First-principles data

Q: What does r2SCAN give for CuNiSi2 in #47?
A: The formation energy is -0.3 eV/atom.

Task: estimate the r2SCAN result for HfAl2Sr2O7 in #113.
Answer: formation energy -3.4 eV/atom

Task: estimate the r2SCAN result for Ga3MnTi4 in #123.
Answer: formation energy -0.4 eV/atom

Task: estimate the r²SCAN+rVV10 result for Ga2SnO3 in P2/m.
Answer: formation energy -1.7 eV/atom

Q: What does r2SCAN give for WFeBa3N5 in #12?
A: The formation energy is -0.9 eV/atom.

Task: estimate the r2SCAN result for TaHf2Ba2TlO9 in #164.
Answer: formation energy -3.3 eV/atom

Q: What does r2SCAN give for BeAlBO4 in Pnma?
A: The formation energy is -2.9 eV/atom.

Q: What does r2SCAN give for Zr2SiN4 in P63/mmc?
A: The formation energy is -1.5 eV/atom.

Task: estimate the r2SCAN result for GaMn4CrV2 in #139.
Answer: formation energy -0.2 eV/atom

Q: What does r2SCAN give for IrAu2O3 in #31?
A: The formation energy is -0.5 eV/atom.

Task: estimate the r2SCAN result for TaRuAgO5 in #7.
Answer: formation energy -1.8 eV/atom

Task: estimate the r2SCAN result for Ru7SnO16 in #65.
Answer: formation energy -1.3 eV/atom

Task: estimate the r²SCAN+rVV10 result for CoSiTe4 in #13.
Answer: formation energy -0.1 eV/atom

Task: estimate the r2SCAN result for CuFe3MgAs4 in #215.
Answer: formation energy 0.0 eV/atom

Q: What does r2SCAN give for In2GdO4 in #11?
A: The formation energy is -2.4 eV/atom.

Q: What does r2SCAN give for Mn4Al9 in P63/mmc?
A: The formation energy is -0.2 eV/atom.

Q: What does r2SCAN give for zinc aluminum selenide (ZnAl2Se4) in #82?
A: The formation energy is -1.0 eV/atom.

Q: What does r2SCAN give for Al2Mn4Ni5Mg2Ge5O24 in #1?
A: The formation energy is -2.0 eV/atom.

Q: What does HSE06+D3 give for PdTe7O15 in #1?
A: The formation energy is -0.9 eV/atom.

Task: estimate the r2SCAN result for CuZr2MoN4 in P321.
Answer: formation energy -1.0 eV/atom

Q: What does r²SCAN+rVV10 give for OsSbSe in #4?
A: The formation energy is -0.2 eV/atom.

Task: estimate the r2SCAN result for Ag2OF in #52.
Answer: formation energy -0.7 eV/atom

Q: What does r²SCAN+rVV10 give for YBiSnO6 in P2/c?
A: The formation energy is -2.2 eV/atom.

Task: estimate the r²SCAN+rVV10 result for Ta2PbS7 in #12.
Answer: formation energy -0.8 eV/atom